Compound, Symmetry, Case, Functional, Remark, Result
monoclinic Pd2PtB2, "C2, monoclinic", -, PET-OMAD-S (machine-learned potential), -, transverse speed of sound in a polycrystal 2.191 km/s; elastic Debye temperature 323.1 K
(110)-oriented tetragonal Mg5AgSn4 surface, "P4/mmm, tetragonal", 7.0 Å thick layer, HSE, doubtful, density of states within about 0.2 eV of the Fermi level 0.424 states/eV per atom
tetragonal Ta2AuAl, "P4mm, tetragonal", -, GGA-PBEsol, -, lowest optical phonon at the zone centre (negative if imaginary) 64.58 cm⁻¹
(100)-oriented triclinic Ni8SnAs2 surface, "P-1, triclinic", 8.2 Å thick layer, HSE, -, density of states within about 0.2 eV of the Fermi level 0.425 states/eV per atom
hexagonal Fe6Ge2P, "P-62m, hexagonal", "neutral Fe vacancy (V_Fe) (13-fold site), 27-atom supercell", GGA-PBEsol, -, density of states within about 0.4 eV of the Fermi level 0.761 states/eV per atom; spin polarisation near the Fermi level -65.41 %; net spin moment of the cell 31.74 μB; largest spin moment on one atom 2.397 μB
rhombohedral CdZn3Se2Te2, "R3m, rhombohedral", -, r2SCAN+D4, -, hole mass (harmonic mean over directions) 0.260 m_e
Pd5SnSe2, -, "Ni substituting for Pd (10-fold site) in a sheet, 1 in 20", BEEF-vdW, doubtful: it includes the strain energy of another functional's geometry, substitution energy 0.2 eV
Mg4La2PtAg, Amm2, -, HSE03, -, density of states within about 0.4 eV of the Fermi level 0.525 states/eV per atom
orthorhombic diiron carbide (Fe2C), "Pbcm, orthorhombic", -, PBEsol+DMFT, -, largest lasting moment of a d shell in the paramagnet 1.516 μB; largest instantaneous moment of a d shell 2.226 μB; mass enhancement of the quasiparticles 2.665
(110)-oriented cubic TiWMoAl surface, "F-43m, cubic", 6.6 Å thick layer, HSE, -, calculated band gap 0.0 eV
orthorhombic RbCsAu4AsP, "F222, orthorhombic", -, HSE, doubtful, extinction coefficient at 589 nm 1.304
hexagonal Pd3Au2In3, "P63/mcm, hexagonal", "Ag dopant on an Au site (Ag_Au), 1-in-8 replacement", GAM, -, density of states within about 0.4 eV of the Fermi level 0.413 states/eV per atom
Ca5ZnIn4, -, "(110) film, thickness ≈ 8 Å, Cd substituted for the outermost In", GGA-PBEsol, -, mean distance to the nearest neighbour 3.182 Å; height between the outermost atoms 5.480 Å; distance from a replaced site to the nearest atom of the rest of the film 3.181 Å
Na3HClF, C2/m, -, HSE, -, calculated band gap 4.7 eV
(10-10)-oriented trigonal Mn2Rh3Sb surface, "P-3m1, trigonal", 15.0 Å thick layer, GGA-PBEsol, -, surface energy 1.8 J/m2
orthorhombic HfAl2Ga, "F222, orthorhombic", -, DFT-LDA, -, reflectance at 589 nm 49.70 %; refractive index at 589 nm 4.916; refractive index at 193 nm 0.986; extinction coefficient at 193 nm 2.796